Task: estimate the PBEsol result for orthorhombic gersdorffite (NiAsS).
Answer: electronic density of states near the Fermi level (within about 0.4 eV) 0.534 states/eV per atom